Ag2MgSiTe4(101) surface (I-42m), outermost layer half a layer of Mg, subsurface Te, from the bulk band edges by HSE06 hybrid DFT => ionization potential 5.79 eV
V4As3(001) surface (C2/m), outermost layer As, subsurface V and As by r2SCAN meta-GGA => work function 4.43 eV
gamma TiAl, bismuth dissolved at low concentration by r2SCAN meta-GGA (remark: it replaces Al) => volume change ΔV 9.6 Å³ per solute atom
epsilon-Bi2O3, C_O, 8e site, x = 0.13, y = 0.06, z = 0.83, in the growth limit that most favours the defect by r²SCAN with HSE06 band edges (remark: further charges may be stable) => formation energy at the VBM for charge state -2 9.65 eV